[HSE06 on r²SCAN geometries] a-InGaZnO4 cooled at a rate of 3 × 10¹² K/s, O atom (bonded to 2 Ga and 1 Zn at 1.83 to 1.90 Å), defect-free, quenched sample 5 (remark: such values missed their lab check; a learned potential made the glass): ¹⁷O quadrupole coupling constant (C_Q) = 5.13 MHz